Calculated properties

- β-Ga2O3 [C2/m], Ag on Ga's site, charge +1, spin 1/2, on the Ga site with 6 O at a mean 2.00 Å, about C1 symmetry, nucleus: Ga with 6 O at 1.91 to 2.13 Å, 1.95 Å from the atom with the most spin: r2SCAN on HSE06 geometries nuclear quadrupole coupling constant (NQCC) of gallium-69 8.13 MHz, Voronoi spin population of the atom -0.002 electrons
- the gas-phase addition MoO2(acac)2 + BCl3 → MoO(BCl2O)(acac)2Cl, acac: acetylacetonate: PW6B95-D3(BJ)//ωB97X-D3(BJ) (remark: not checked against measurements) enthalpy of the singlet transition state for step 1 of 2 relative to the separated reactants at 298 K -10.1 kJ/mol
- S diffusion along the coincidence interface of Cu(111) with Al-terminated wurtzite AlN(0001), matched at 13:9 surface cells, rotated by 13.9°, AlN strained by -2.2% and -2.2%: DFT-PBEsol (remark: the same calculation in r2SCAN missed its lab check; an idealized interface) activation energy Q for diffusion parallel to [-101], incl. any defect formation 2.04 eV, activation energy Q for diffusion parallel to [1-21], incl. any defect formation 2.04 eV, activation energy difference relative to bulk diffusion, along the easiest direction 0.43 eV, lowest grain-boundary diffusion activation energy relative to bulk, including the segregation energy -0.69 eV
- β-Si3N4, B_Si–C_N complex, N sublattice position coordinated by 3 Si atoms, mean separation 1.73 Å, total spin magnetization 1 μB (charge state +1), 0 μB (charge state 0): DD-r2SCAN (remark: such values missed their lab check) effective harmonic phonon energy of the q = +1 potential energy curve in the +1/0 configuration coordinate diagram 53 meV, relaxation energy in charge state 0, from the equilibrium geometry of charge state +1 1.61 eV, Huang–Rhys factor in charge state 0, starting from the geometry of charge state +1 21, effective harmonic phonon energy of the q = 0 potential energy curve in the +1/0 configuration coordinate diagram 71 meV, emission FWHM at 0 K for electron capture in charge state +1 0.49 eV
- surface reaction HCOOH(ads) → HCOO(ads) + H(ads) on Ir(111) precovered with 1.9 ethylcyclopentadienyl groups per nm², surface cell area 1.61 nm²: r2SCAN+rVV10//rev-vdW-DF2 (remark: the same calculation in rev-vdW-DF2 missed its lab check on clean surfaces' barriers; any barrier to entering the layer is left out) E_a,app (from the gas-phase reactant) -0.64 eV
- amorphous In-Ga oxide (In:Ga = 2:1), O atom (bonded to 3 In and 1 Ga at 1.92 to 2.29 Å), defect-free, quenched sample 5: DFT-r2SCAN (remark: such values missed their lab check; a learned potential made the glass) ¹⁷O NMR quadrupolar coupling parameter C_Q -2.98 MHz, η (EFG) 0.80
- orthorhombic (Pca2_1) ZrO2(001) ferroelectric capacitor with Ir(110) electrodes at zero bias, sharp-interface monodomain model, 8 cation planes, fcc Ir strained to the film's in-plane cell, cubic fluorite reference for P: r2SCAN+rVV10 (remark: not checked against measurements) minimum in-plane principal strain applied to the electrode to match the film (positive for tension) -3.1 %, max. principal electrode strain for lattice matching to the film (tensile > 0) -1.4 %
- surface decomposition of CH3CCHC(CH2)O* to CH2CCHC(CH2)O* + H* on the Al termination of NiAl(100): harmonic transition-state theory on optB88-vdW//rev-vdW-DF2 (remark: the same calculation in rev-vdW-DF2 missed its lab check on barriers) log10 k_f(200 °C) in s⁻¹ 7.0, log10 k_f(300 °C) in s⁻¹ 8.1, log10 k_f(400 °C) in s⁻¹ 8.8, log10(k_rev/s⁻¹) at 300 °C, per site at unit coverages 3.4
- Sn(NMe2)4 adsorbed on bare monoclinic HfO2(001), coverage 0.95 per nm², intact: ωB97M-V//r2SCAN+rVV10 (remark: not checked against measurements; the clean slab may have lower forms) E_slab+ads − E_slab − E_ads,free -4.61 eV
- Ge(111) covered by 1 ML H (one per top Ge atom), etch step (*Ge)3GeCl + H2O(g) → (*Ge)2GeCl(OH) + *GeH (H2O breaking the Ge-Ge back bond), 1.25 nm² surface cell: r2SCAN+rVV10 equilibrium length of the newly formed Ge-O bond in the optimized product structure 1.80 Å, equilibrium length of the newly formed Ge-H bond in the optimized product structure 1.55 Å
- HfN [No. 225], Fe_N: DFT-r2SCAN (remark: not checked against measurements) heat of solution of iron (references: bulk Fe, N2) 6.46 eV
- amorphous mixed oxide of indium, gallium and zinc in the atomic proportions 3:2:1, H atom (neighbours Zn at 1.73 Å (which has 4 O), In at 1.99 Å (4 O); nearest O at 2.51 and 2.57 Å) at interstitial H (charge -1; as H on metal; nearest metals Zn at 1.7 Å, In at 2.0 Å, Ga at 3.0 Å, In at 3.3 Å and Zn at 3.4 Å): HSE06 on r2SCAN geometries (remark: such values missed their lab check, which had only other elements; a learned potential made the glass; usually not the lowest form at this charge; includes a lasting rearrangement of the glass) ²H quadrupole coupling constant C_Q 0.066 MHz, η (EFG) 0.03
- diamond cubic Si, Pt_Si–Se_Si complex, charge 0, spin 1, about C3v symmetry, nucleus: Si with 4 Si at 2.36 Å, 5.94 Å from the atom with the most spin, mean of 6 alike: r2SCAN on HSE06 geometries (remark: the ground state is unsure; sensitive to the k-mesh) Voronoi spin population of the atom 0.038 electrons
- Tm-substituted polar orthorhombic ZrO2 with Tm on 6.25% of cation sites and 1.56% of the O sites vacant to compensate it, fully relaxed, single Zr30Tm2O63 SQS: r2SCAN+rVV10 crystal density 6.195 g cm⁻³, effective polar vibrational mode frequency 299 cm⁻¹
- indium and lanthanum co-doped AlN, hexagonal BN-like polymorph with planarity enforced, 8.33% and 8.33% of cation sites respectively, fully relaxed, single Al40In4La4N48 SQS: DFT (LDA) (remark: not checked against measurements) energy referenced to the wurtzite polymorph 271.3 meV per formula unit
- α-cristobalite SiO2(101) with a single-silanol density of 4.9 nm⁻², reaction O-H* + SiF4 → O-SiF3* + HF (first ligand exchange), 1.63 nm² supercell: HSE06-D3(BJ)//r2SCAN+rVV10 with a ωB97M-V cluster correction (remark: not checked against measurements) reactant E_ad (negative for exothermic adsorption) -0.34 eV, reaction energy from separated reactants to separated products 0.02 eV, reaction energy ΔE_r before product desorption, referenced to the separated reactants -0.33 eV, E_des of the gas-phase product 0.35 eV